Calculated properties

| Compound | Space group | Functional | Remark | Highest Γ-point phonon frequency [1/cm] |
|---|---|---|---|---|
| Hf4 O24 P6 Sr1 | R-3, rhombohedral | DFT-r2SCAN | without LO-TO splitting | 1222 |
| F2 H12 Mg7 | Cm, monoclinic | DFT-HSE06 | without LO-TO splitting | 1446 |